| compound | case | method | remark | result |
|---|---|---|---|---|
| Ge-N scission by HF2⁻ at an oxidized Ge nitride surface (aqueous, cluster model Ge(OH)3-NH2) | explicit solvation by 3 further H2O, 1 mol dm⁻³ etchant, by an associative mechanism | ωB97M-V/C-PCM//B3LYP-D4 | this method missed its lab check | Gibbs energy of the product complex relative to the separated reactants (25 °C) -19.5 kJ/mol |
| the fcc Ir(111) / 3.5 S atoms per nm² / fcc Ir(111) junction | listed from the bottom up, close-packed rows parallel, the two leads twinned | r2SCAN meta-GGA | an idealized interface | mean Bader charge of the interlayer's S atoms -0.24 e; shortest S-Ir distance 2.29 Å |
| gaseous PCl2(SH) | name: dichloro(sulfanyl)phosphine | CCSD(T)//ωB97X-D3(BJ) | not checked against measurements | vertical ionization energy 9.89 eV; adiabatic ionization energy 9.29 eV; adiabatic electron affinity 1.40 eV; anion vertical detachment energy 3.32 eV |
| amorphous HfO2 with 6.7 OH/nm² | reaction O-H* + Ru(tmm)(CO)3 → O-Ru(CO)3(tmm·H)* (Ru(tmm)(CO)3 = tricarbonyl(trimethylenemethane)ruthenium) at a full inhibitor layer of bis(dimethylamino)dimethylsilane (bound by SiMe2(NMe2)2 + H* → SiC4H12N* + C2H7N; 1.7 per nm²), 1.19 nm² surface unit cell, gas-phase pressure of 10 Pa | transition-state theory on ωB97M-V//r2SCAN+rVV10 | not checked against measurements; one patch of a glass that a learned potential made; the product can fall back, so it assumes a further step that takes 1 s; with estimated vibrations | log10 of the net rate per site in s⁻¹, ignoring competing reactions (150 °C) -27.0; log10 of the net rate per site in s⁻¹, ignoring competing reactions (250 °C) -24.6; log10 of the net rate per site in s⁻¹, ignoring competing reactions (350 °C) -23.0 |